First-principles data

Crystal & System & Functional & Remark & Result \\
\hline
amorphous SiO$_2$ surface bearing 4.1 OH groups per nm² & reaction O-H* + MoO2Br2 → O-MoO2Br* + HBr, surface cell area 1.45 nm², p = 10 Pa & transition-state theory on r²SCAN+rVV10 & not checked against measurements; one patch of a glass that a learned potential made; the slab has a lower form & k$_B$ T² d ln k$_{des}$/dT for the gaseous product at 250 °C 0.30 eV; log₁₀ of the Arrhenius prefactor for desorption of the gaseous reaction product, in s⁻¹, at 250 °C 14.9; log10 of the rate coefficient for desorption of the gaseous product in s⁻¹ at 250 °C 12.0 \\
amorphous Si$_3$N$_4$ with 4.3×10¹⁴ cm⁻² NH$_2$ and 4.3×10¹⁴ cm⁻² NH & reaction N-H* + RuCpEt(CO)2 → N-RuEt(CO)2* + CpH (RuCpEt(CO)2 = dicarbonyl(cyclopentadienyl)(ethyl)ruthenium), surface cell area 1.16 nm², p = 10 Pa & transition-state theory on rev-vdW-DF2//r²SCAN+rVV10 & not checked against measurements; its edge-sharing tetrahedra may be unusually reactive; one patch of a glass that a learned potential made; the slab has a lower form & k$_B$ T² d ln k$_{des}$/dT for the gaseous product at 250 °C 0.47 eV; log10 of the rate coefficient for desorption of the gaseous product in s⁻¹ at 250 °C 12.4 \\
amorphous TiO$_2$ surface bearing 4.1 OH groups per nm² & reaction OH* + EtOH → OEt* + H2O (EtOH = ethanol), surface cell area 1.46 nm², p = 10 Pa & transition-state theory on HSE06-D3(BJ)//r²SCAN+rVV10 & not checked against measurements; one patch of a glass that a learned potential made & k$_B$ T² d ln k$_{des}$/dT for the gaseous product at 250 °C 0.56 eV; log10 of the rate coefficient for desorption of the gaseous product in s⁻¹ at 250 °C 10.6 \\
amorphous HfO$_2$ surface bearing 6.7 OH groups per nm² & reaction O-H* + Hf(NMe2)4 → O-Hf(NMe2)3* + HNMe2 (Hf(NMe2)4 = tetrakis(dimethylamido)hafnium), surface cell area 1.19 nm², p = 10 Pa & transition-state theory on r²SCAN+rVV10 & not checked against measurements; one patch of a glass that a learned potential made; with estimated vibrations & k$_B$ T² d ln k$_{des}$/dT for the gaseous product at 250 °C 0.87 eV; log₁₀ of the Arrhenius prefactor for desorption of the gaseous reaction product, in s⁻¹, at 250 °C 19.2; log10 of the rate coefficient for desorption of the gaseous product in s⁻¹ at 250 °C 10.8 \\
amorphous Ta$_2$O$_5$ surface bearing 4.7 OH groups per nm² & reaction O-H* + Ru(EtCp)2 → O-Ru(EtCp)* + EtCpH (Ru(EtCp)2 = bis(ethylcyclopentadienyl)ruthenium) at a full inhibitor layer of acetylacetone (enol) (bound by Hacac + OH* → C5H7O2* + H2O; 3.1 per nm²), less one molecule per cell,, surface cell area 1.27 nm², p = 10 Pa & transition-state theory on optB88-vdW//r²SCAN+rVV10 & not checked against measurements; one patch of a glass that a learned potential made; the slab has a lower form; with estimated vibrations & k$_B$ T² d ln k$_{des}$/dT for the gaseous product at 250 °C 1.45 eV; log10 of the rate coefficient for desorption of the gaseous product in s⁻¹ at 250 °C 5.7 \\
amorphous Al$_2$O$_3$ surface bearing 7.2 OH groups per nm² & reaction O-H* + GeCl4 → O-GeCl3* + HCl, surface cell area 1.11 nm², p = 10 Pa & transition-state theory on HSE06-D3(BJ)//r²SCAN+rVV10 & not checked against measurements; one patch of a glass that a learned potential made; the slab has a lower form & k$_B$ T² d ln k$_{des}$/dT for the gaseous product at 250 °C 0.35 eV; log10 of the rate coefficient for desorption of the gaseous product in s⁻¹ at 250 °C 11.0 \\
clean (111) facet of Cu & reaction C6H13S* + H2 → HexSH + H* at a full inhibitor layer of hexanethiol (bound by HexSH → C6H13S* + ½ H2; 6.1 per nm²), surface cell area 1.48 nm², p = 10 Pa & transition-state theory on r²SCAN+rVV10 & this method missed its lab check on layers' densities and losses & k$_B$ T² d ln k$_{des}$/dT for the gaseous product at 250 °C 1.29 eV; log₁₀ of the Arrhenius prefactor for desorption of the gaseous reaction product, in s⁻¹, at 250 °C 19.5; log10 of the rate coefficient for desorption of the gaseous product in s⁻¹ at 250 °C 7.0 \\
amorphous InGaZnO$_4$ surface bearing 6.9 OH groups per nm² & reaction O-H* + HfCl4 → O-HfCl3* + HCl, surface cell area 1.16 nm², p = 10 Pa & transition-state theory on rev-vdW-DF2//r²SCAN+rVV10 & not checked against measurements; one patch of a glass that a learned potential made; the slab has a lower form & k$_B$ T² d ln k$_{des}$/dT for the gaseous product at 250 °C 0.36 eV; log10 of the rate coefficient for desorption of the gaseous product in s⁻¹ at 250 °C 11.8 \\